DFT results

Formula, Case, Functional, Remark, Result
amorphous SiO2 with 4.1×10¹⁴ OH/cm², "reaction O-H* + Ru(tmm)(CO)3 → O-Ru(CO)3(tmm·H)* (Ru(tmm)(CO)3 = tricarbonyl(trimethylenemethane)ruthenium) at a full inhibitor layer of butylphosphonic acid (bound by BuPO3H2 + OH* → PC4H10O3* + H2O; 3.4 per nm²), less one molecule per cell,, cell footprint 1.45 nm²", rev-vdW-DF2//r2SCAN+rVV10, not checked against measurements; one patch of a glass that a learned potential made; the slab has a lower form, "ETS relative to the separated reactants 1.21 eV; activation barrier from the adsorbed state 1.81 eV; shift of the transition-state energy by the inhibitor, inhibited less uninhibited surface, each at its best site 0.97 eV; reaction energy from the separated reactants to the adsorbed products 0.33 eV"
clean W(110), "reaction [C4H10N]* + MoCl5 → Cl* + [C4H10N]MoCl4* at a full inhibitor layer of butylamine (bound by BuNH2 → C4H10N* + ½ H2; 6.1 per nm²), less one molecule per cell,, cell footprint 1.48 nm²", optB88-vdW//r2SCAN+rVV10, not checked against measurements; the top may be a constrained point on the way into the layer, ETS relative to the separated reactants -0.90 eV
amorphous Al2O3 with 7.2×10¹⁴ OH/cm², "reaction O-H* + Hf(NMe2)4 → O-Hf(NMe2)3* + HNMe2 (Hf(NMe2)4 = tetrakis(dimethylamido)hafnium) at a full inhibitor layer of (dimethylamino)trimethylsilane (bound by SiMe3(NMe2) + H* → SiC3H9* + C2H7N; 2.7 per nm²), less one molecule per cell,, cell footprint 1.11 nm²", r2SCAN+rVV10, not checked against measurements; one patch of a glass that a learned potential made; the slab has a lower form, ETS relative to the separated reactants -0.74 eV; activation barrier from the adsorbed state 0.31 eV; reaction energy from the separated reactants to the adsorbed products -1.45 eV; ΔE_rxn (separated reactants → separated products) -1.38 eV
pristine (100) surface of TiN, "reaction [C5H7O2]* + Mo(PhEt)2 → [C5H7O2]Mo(PhEt)* + PhEt (Mo(PhEt)2 = bis(ethylbenzene)molybdenum) at a full inhibitor layer of acetylacetone (enol) (bound by Hacac → C5H7O2* + ½ H2; 3.4 per nm²), less one molecule per cell,, cell footprint 1.78 nm²", optB88-vdW//r2SCAN+rVV10, "not checked against measurements; from a constrained structure, not a true saddle", ETS relative to the separated reactants 2.07 eV